Calculated properties

r²SCAN run on rhombohedral Sr2NbSbO6 (R-3) finished: theoretical density = 5.63 g cm⁻³, cohesive energy per atom = 5.60 eV/atom
at 0 K, r2SCAN run on monoclinic KLiMoO4 (Cc) finished: maximum rij^S = 2.24 pm/V, maximum clamped electro-optic figure of merit n³r = 9.5 pm/V, maximum ratio of clamped n³r to the dielectric constant in the field direction = 1.62 pm/V